{"formula": "La-Au-Ga compound LaAu2Ga2", "sg": "I4/mmm, No. 139", "xc": "r²SCAN", "remark": "doubtful", "lowest optical phonon at the zone centre (negative if imaginary) [cm⁻¹]": 22.41}